First-principles data

Q: What does r2SCAN+rVV10 on rescaled r2SCAN geometries give for interstitial P in IrSi in Pnma (P takes a site of Si and pushes that atom out, under 1 bar of P2, if no compound forms) (remark: not checked against measurements; the lowest interstitial has a host atom off its site, which may take a high barrier to reach; in the undisturbed crystal it would dissolve less, bind to vacancies more strongly and perhaps move faster)?
A: The common logarithm of the equilibrium P-to-host atom ratio in solid solution at 100 °C is -16.9, the common logarithm of the equilibrium P-to-host atom ratio in solid solution at 400 °C is -11.4 and the common logarithm of the equilibrium P-to-host atom ratio in solid solution at 800 °C is -8.8.

Task: estimate the r2SCAN result for a P interstitial defect (P$_{\mathrm{i}}$) in trimolybdenum silicide in Pm-3n, cubic (p(P2) = 1 bar, compound formation neglected) (remark: not checked against measurements).
Answer: common logarithm of the equilibrium P-to-host atom ratio in solid solution at 100 °C -65.1, common logarithm of the equilibrium P-to-host atom ratio in solid solution at 400 °C -37.9 and common logarithm of the equilibrium P-to-host atom ratio in solid solution at 800 °C -25.2

Q: What does PBEsol on rescaled r2SCAN geometries give for a P interstitial defect (P$_{\mathrm{i}}$) in purple gold in Fm-3m, cubic (kick-out configuration with P on the Au site, in equilibrium with 1 bar P2, provided no compound precipitates) (remark: not checked against measurements; the lowest interstitial has a host atom off its site, which may take a high barrier to reach; in the undisturbed crystal it would dissolve less, bind to vacancies more strongly and perhaps move faster)?
A: The common logarithm of the equilibrium P-to-host atom ratio in solid solution at 100 °C is -9.9, the common logarithm of the equilibrium P-to-host atom ratio in solid solution at 400 °C is -7.2 and the common logarithm of the equilibrium P-to-host atom ratio in solid solution at 800 °C is -5.8.

Task: estimate the PBEsol on rescaled r2SCAN geometries result for interstitial P in CoSi2 in Fm-3m (P takes a site of Co and pushes that atom out, under 1 bar of P2, if no compound forms) (remark: not checked against measurements).
Answer: common logarithm of the equilibrium P-to-host atom ratio in solid solution at 100 °C -2.1, common logarithm of the equilibrium P-to-host atom ratio in solid solution at 400 °C -3.1 and common logarithm of the equilibrium P-to-host atom ratio in solid solution at 800 °C -3.5

Task: estimate the RPBE result for P bound to a monovacancy in cobalt in Fm-3m, cubic (ferromagnetic, equilibrium vacancy concentration, p(P2) = 1 bar, assuming no compound formation) (remark: not checked against measurements; beyond the dilute limit, so only a formal value).
Answer: common logarithm of the equilibrium P-to-host atom ratio in solid solution at 100 °C 10.7, common logarithm of the equilibrium P-to-host atom ratio in solid solution at 400 °C 4.3 and common logarithm of the equilibrium P-to-host atom ratio in solid solution at 800 °C 1.3